DFT results

DFT (PBEsol) predicts that C7Si6Ti [R3m] (+0.75% uniaxial strain along [0001]) has a lattice constant a of 3.101 Å, a lattice constant c of 54.24 Å, a density of 3.314 g/cm³, a mean distance to the nearest neighbour of 1.900 Å, a shortest distance from C to its first shell of neighbours of 1.887 Å and a longest distance from C to its first shell of neighbours of 2.070 Å.
DFT (PBE) predicts that B2NP [R3m] (+2% biaxial strain in the (0001) plane) has a lattice constant a of 2.973 Å, a lattice constant c of 14.40 Å, a density of 3.010 g/cm³, a mean distance to the nearest neighbour of 1.708 Å, a shortest distance from P to its first shell of neighbours of 1.877 Å and a longest distance from P to its first shell of neighbours of 1.958 Å.